Calculated properties

| crystal | space group | system | theory | remark | result |
|---|---|---|---|---|---|
| SrV3O8 | C2/m | (1 0 0) facet, slab thickness = 12.9 Å | HSE06 hybrid DFT | - | ionization energy 6.39 eV |
| YbAl2Ge2 | P-3m1 | Al_i^{0}, 30-atom host supercell | r²SCAN-L | doubtful | density of states within about 0.4 eV of the Fermi level 0.179 states/eV per atom |
| ZrSnPt2S8 | P-3m1 | Sn_S^{0} (site 2 of 4), vs. pure elements, 36 atoms/cell | PET-OMat-S+D3(BJ) (machine-learned potential) | - | defect formation energy 1.60 eV |
| MgCd3Se3Te | P3m1 | (11-20) facet, slab thickness = 4.4 Å | HSE06 hybrid DFT | - | computed band gap 3.18 eV |
| Zr2AlC | R-3m | - | TASK | - | density of states within about 0.2 eV of the Fermi level 0.267 states/eV per atom; mean Fermi velocity 5.946 10⁵ m/s |
| CdHg3SeTe3 | Amm2 | V_Se^{0}, vs. pure elements, 32 atoms/cell | HSE06 hybrid DFT | doubtful: it includes the strain energy of another functional's geometry | defect formation energy 2.25 eV |
| Mg3Y3AuAgCu | P3 | Ag_i^{0}, vs. pure elements, 27 atoms/cell | DFT (PBEsol) | - | defect formation energy 1.28 eV |
| CrPd12Bi3 | P4/mmm | V_Pd^{0} (site 1 of 5), 32-atom host supercell | r2SCAN meta-GGA | - | density of states within about 0.4 eV of the Fermi level 0.572 states/eV per atom; spin polarisation near the Fermi level 28.67 %; net spin moment of the cell 8.309 μB; largest spin moment on one atom 3.601 μB |
| Mn2CoGe | F-43m | Au_Co, on 1 of 8 sublattice sites | DFT (PBEsol) | - | density of states within about 0.4 eV of the Fermi level 0.804 states/eV per atom; spin polarisation near the Fermi level 63.42 %; net spin moment of the cell 26 μB; largest spin moment on one atom 2.707 μB |
| Pt5P2 | C2/c | (0 0 1) facet, slab thickness = 11.0 Å | r²SCAN+SOC | - | computed band gap 0.00 eV |
| NaAlSe2 | I-42d | - | DFT-LDA | - | mean electron mass 0.20 m_e |
| Pd3PtCu4 | Im-3m | - | RPA@r²SCAN | - | energy of mixing from PdCu and PtCu in the Pm-3m structure -28.66 meV/atom |
| CoCuAl | P3m1 | - | EAM (force field) | doubtful: it relaxed to a cell whose proportions differ from the given one's by over 8% | elastic constant C44 25.58 GPa; Poisson's ratio (Hill average) 0.338 |
| ordered Si0.5Sn0.5 | Cm | Sb_Sn (site 5 of 5), on 1 of 15 sublattice sites | DFT (PBEsol) | doubtful | substitution energy 0.66 eV |
| MgCd2ZnO4 | P1 | - | HSE06 hybrid DFT | - | computed widest gap near the Fermi level 1.892 eV; computed gap between filled and empty levels 1.892 eV |
| Cd4SeTe2S | Pm | - | TASK | - | mean electron mass 0.16 m_e |
| PdAuNiSn2 | P3m1 | - | r2SCAN meta-GGA | - | volume 18.2 Å³/atom |
| KS (dipotassium disulfide) | P-62m | - | DFT (PBEsol) | - | hole mass (harmonic mean over directions) 1.735 m_e |
| Mo2CuAl3 | P63/mmc | - | PET-OMat-S (machine-learned potential) | - | energy of formation -0.17 eV/atom |
| Mg3HfZr12 | P4/mmm | V_Zr^{0} (site 2 of 5), vs. pure elements, 32 atoms/cell | OFR2 | doubtful: it includes the strain energy of another functional's geometry | defect formation energy 2.55 eV |
| Sn2Si9C | P3m1 | Si_Sn^{0} (next to 3 C and 1 Si), 36-atom host supercell | DFT (PBEsol) | - | density of states within about 0.4 eV of the Fermi level 0.141 states/eV per atom |
| Sc4ZrAg | P4/mmm | - | SG4 | doubtful: it includes the strain energy of another functional's geometry | energy of formation -0.05 eV/atom |
| In5NAs3Sb | R3m | (11-20) surface, 8.4 Å film | PET-OMAD-S (machine-learned potential) | - | surface energy 0.31 J/m2 |
| La2IrNi4Sb3 | P-4m2 | - | SOGGA | - | density of states within about 0.4 eV of the Fermi level 0.882 states/eV per atom |